Calculated properties

TiCoNi2 [P63/mmc] | r2SCAN meta-GGA | density ρ: 8.15 g/cm^3 | energy above the convex hull of competing phases: 28 meV/atom | cohesive energy per atom: 5.03 eV/atom | density of states at the Fermi level: 0.42 per eV per atom
Tl5S2Br [I4/mcm] | r2SCAN+rVV10 | density ρ: 8.45 g/cm^3 | energy above the convex hull of competing phases: 13 meV/atom | cohesive energy per atom: 2.97 eV/atom
BeCO3 [P-6] | DFT (PBE) | density ρ: 1.12 g/cm^3 | cohesive energy per atom: 5.99 eV/atom
K2SnSe3 [P-1] | r2SCAN+rVV10 | density ρ: 3.69 g/cm^3 | energy above the convex hull of competing phases: 8 meV/atom | cohesive energy per atom: 3.28 eV/atom; vs measured: density = 3.53 g/cm³ (triclinic, single crystal, calculated from X-ray cell)
La3BiFe4O12 [Pm] | r2SCAN+U | density ρ: 7.09 g/cm^3 | energy above the convex hull of competing phases: 9 meV/atom
NaCrO2(SO4) [Ama2] | r2SCAN+U | density ρ: 2.77 g/cm^3
Si2As2H [Pbam] | r2SCAN meta-GGA | density ρ: 3.22 g/cm^3 | energy above the convex hull of competing phases: 58 meV/atom | cohesive energy per atom: 3.52 eV/atom
CrF2 [I41/a] | r2SCAN+U+rVV10 | density ρ: 3.76 g/cm^3 | energy above the convex hull of competing phases: 64 meV/atom; vs measured: CrF2 (P21/c): density = 3.79 g/cm³ (298 K)